Calculated properties

loss of one H atom from adsorbed CH₂CH to the surface, forming CH₂C* and H*, on Si-terminated MoSi₂(112) in the tetragonal phase
functional: harmonic transition-state theory on optB88-vdW//rev-vdW-DF2
remark: the same calculation in rev-vdW-DF2 missed its lab check on barriers; the surface itself rearranges
log10 of the forward rate constant in s⁻¹ (200 °C): 1.1
log10 of the forward rate constant in s⁻¹ (300 °C): 3.0
log10 of the forward rate constant in s⁻¹ (400 °C): 4.3
log10 of the backward rate constant in s⁻¹ (300 °C, per site at unit coverages): 2.0

amorphous InGaZnO₄ with a low mass density of 4.75 g cm⁻³, O atom (neighbours Ga at 1.84 Å (which has 4 O), In at 2.16 Å (3 O), In at 2.19 Å (6 O); 2.89 Å from the defect) at an O vacancy (charge +1; the missing O was bonded to 2 In and 1 Zn; nearest metals In at 2.1 Å, Zn at 2.5 Å, In at 2.5 Å, Ga at 3.1 Å and Ga at 3.6 Å)
functional: HSE06 on r2SCAN geometries
remark: not checked against measurements; a learned potential made the glass; this form is never the stable one in HSE06
isotropic ¹⁷O hyperfine coupling: -108 MHz
principal ¹⁷O hyperfine value (smallest in size): -98.0 MHz
principal ¹⁷O hyperfine value (middle in size): -98.0 MHz
principal ¹⁷O hyperfine value (largest in size): -129 MHz

a-InZnO (In:Zn = 1:1), O atom (neighbours Zn at 1.96 Å (which has 4 O), In at 2.03 Å (5 O), In at 2.13 Å (5 O); 2.53 Å from the defect) at an O vacancy (charge +2; the missing O was bonded to 4 In; nearest metals In at 2.1 Å, In at 2.3 Å, In at 2.6 Å, In at 2.7 Å and Zn at 3.0 Å)
functional: LAK on r2SCAN geometries
remark: such values missed their lab check; a learned potential made the glass; includes a lasting rearrangement of the glass
quadrupole coupling C_Q of ¹⁷O: 4.91 MHz
field-gradient asymmetry η: 0.09

Ir (space group Fm-3m), free-standing 1.33 nm thick (111) film, 6 atomic layers, 300 K, current along [1-21]
functional: PBEsol on rescaled r2SCAN geometries
remark: not checked against measurements
ballistic conductance per width: 29.9 G₀/nm
ballistic conductance per cross-sectional area: 1.75 ×10¹⁵ S/m²
ratio to the bulk's ballistic conductance per area: 0.863
ratio to the bulk's conductivity (at the same constant relaxation time): 0.676

uncovered (111) face of CoSi₂ with a terminal silicon–cobalt–silicon trilayer, surface Si atom (bonded to 4 Co and 3 Si; 1.4 Å below the surface's top heavy atom; one of 9 alike)
functional: r2SCAN on r2SCAN+rVV10 geometries
Bader charge of Si (ground state): 0.61 e
Bader charge of Si (with the core hole, counting its charge): -0.44 e

α-cristobalite SiO₂(101) at a hydroxyl coverage of 4.9 nm⁻² (one OH per silanol Si), reaction O-H* + TiF4 → O-TiF3* + HF (first ligand exchange), periodic cell with a 1.63 nm² cross section
functional: HSE06-D3(BJ)//r2SCAN+rVV10
remark: not checked against measurements
adsorption energy before reaction (negative if bound): -1.00 eV
reaction energy (from the separated reactants to the separated products): -0.18 eV
reaction energy (from the separated reactants to the separated products, at the best site found): -0.25 eV
reaction energy (from the separated reactants to the adsorbed products, before desorption): -0.79 eV
desorption energy of the gaseous product: 0.61 eV

AlN(10-10) fully covered with Al–NH₂ and N–H groups (one adsorbate per top-layer Al or N), band of the rock of CH3 bonded to C (mixed with the rock of CH2 bonded to C and N; the 3rd highest in wavenumber of 3 such; 2 modes per cell) at the reacting site after the step N-H* + Hf(NEtMe)4 → N-Hf(NEtMe)3* + HNEtMe, lateral cell size 0.9 nm²
functional: rev-vdW-DF2
remark: the product may have lower forms
harmonic wavenumber (intensity-weighted mean): 767 cm-1

clean Si(001)-2×1, gain peak (mostly the antisymmetric Ge-H stretch of GeH3 bonded to Ge) in the infrared difference spectrum (after less before, reacting groups only, field normal to the surface, 20 cm-1 line width) of the step GeH4(g) → GeH3* + H* (at neighbouring atoms of two dimers in one row (bare Ge and bare Ge)), 2.4 nm² cell
functional: r2SCAN+rVV10
remark: the product may have lower forms
harmonic wavenumber: 2152 cm-1

substitutional chlorine impurity (Cl_O) in an amorphous oxide of Ga and Zn in the atomic ratio 1:2, O site with bonds to Ga (1.83, 1.85 Å) and Zn (1.99 Å) before defect formation, εF at the CBM, μ = ½E(Cl₂) and ½E(O₂)
functional: r²SCAN
remark: a learned potential made the glass; not checked against measurements; one site in one model; in a larger cell the conduction band may take its electrons; includes a lasting rearrangement of the glass
formation energy (charge -1): 3.70 eV

non-crystalline Ga₂O₃, O atom (bonded to 3 Ga; 2.19 Å from the defect) at an O vacancy holding one H (charge -1; as H on metal; the missing O was bonded to 3 Ga; nearest metals Ga at 1.1 Å, Ga at 1.6 Å, Ga at 2.5 Å, Ga at 3.1 Å and Ga at 3.4 Å)
functional: r²SCAN
remark: such values missed their lab check; a learned potential made the glass; metals trap two of the electrons, and in HSE06 such forms are almost never as stable as charge +1
quadrupole coupling C_Q of ¹⁷O: 6.69 MHz
field-gradient asymmetry η: 0.61

Al₇BN₈ (space group Cm, monoclinic), substitutional Be impurity at the B site, chemically ordered alloy
functional: DD-RSH-CAM
remark: a lower state may be missing; this method missed its lab check
transition level above valence band (0/-1): 1.49 eV
transition level below conduction band (0/-1): 4.42 eV

surface reaction H₂(ad) → 2 H(ad) on Mo(110) with coadsorbed cyclopentadienyl at 1.7 nm⁻², simulation cell of 1.75 nm² in the surface plane
functional: rev-vdW-DF2
remark: not checked against measurements
reaction energy (each species adsorbed separately): -0.99 eV